Simulation summary

DFT-LDA run on Mg3 O2 S3 Se1 Te2 Zn5 (space group Pmm2) (remark: doubtful: it includes the strain energy of another functional's geometry) finished: energy of mixing from Zn8S3O2SeTe2 and Mg8S3O2SeTe2 in the Pmm2 structure = -30.64 meV/atom
r²SCAN run on Mg4 O2 S3 Se1 Te2 Zn4 (space group Pmm2) (remark: doubtful: the cell and its end members may not have kept one structure) finished: energy of mixing from Zn8S3O2SeTe2 and Mg8S3O2SeTe2 in the Pmm2 structure = 10.07 meV/atom